DFT results

| crystal | space group | system | theory | result |
|---|---|---|---|---|
| Cd4BeSe2Te3 | Imm2 | - | DFT-PBEsol | hole effective mass m_h* harmonically averaged over directions 0.184 m₀ |
| InGa2N3 | #119 | +1% uniaxial strain along [001] | DFT-PBE | hole effective mass m_h* harmonically averaged over directions 0.161 m₀; E(ε) − E(0) 0.481 meV/atom; σ (uniaxial, tension positive) 1.306 GPa |